DFT results

With DFT (PBEsol), we obtain for the (11$\bar{2}$0) facet of Mg$_2$Au$_4$AgAl intermetallic (R$\bar{3}$m) (thickness t = 9.1 Å) a vacuum work function of 4.45 eV.

Calculations on the (101) surface of Nb5Ga3 (I4/mcm) (6.8 Å film) with DFT (r2SCAN) yield a vacuum work function of 3.87 eV.

With DFT (LDA), we obtain for the (010) facet of Mg$_2$ScSn$_3$ intermetallic (Cmmm) (thickness t = 14.3 Å) a vacuum work function of 3.97 eV.

With HSE12, we obtain for the (110) facet of V$_2$Pt intermetallic (I4/mmm) (thickness t = 9.3 Å) a vacuum work function of 4.33 eV.

With DFT (LDA), we obtain for the (110) surface of IrCoPtAl (P4mm) (5.9 Å film) a vacuum work function of 5.04 eV.

With DFT (r2SCAN), we obtain for the (100) facet of Pd$_8$Al$_2$Sb (palladium aluminum antimonide) (C2/m) (thickness t = 13.2 Å) a vacuum work function of 4.51 eV.

With hybrid DFT (HSE06), we obtain for the (100) facet of Y$_2$Pt$_6$Si (yttrium platinum silicide) (C2/m) (thickness t = 9.3 Å) a vacuum work function of 4.08 eV.

Calculations on the (110) facet of CoPtNi$_3$Al$_3$ intermetallic (P4mm) (thickness t = 10.0 Å) with DFT (r2SCAN) yield a vacuum work function of 4.93 eV.

Calculations on the (010) facet of Ti$_3$S (titanium sulfide) (Cmcm) (thickness t = 9.2 Å) with DFT (LDA) yield a vacuum work function of 4.24 eV.

With DFT (PBEsol), we obtain for the (100) facet of SrAg$_4$ intermetallic (I4/mmm) (thickness t = 6.4 Å) a vacuum work function of 3.58 eV.

Calculations on the (100) facet of LaIrSbO (P4/nmm) (thickness t = 8.4 Å) with DFT (r2SCAN) yield a vacuum work function of 3.55 eV.

With DFT (LDA), we obtain for the (11$\bar{2}$0) facet of Au$_2$Cu$_2$Sn$_3$Bi intermetallic (P3m1) (thickness t = 8.6 Å) a vacuum work function of 4.58 eV.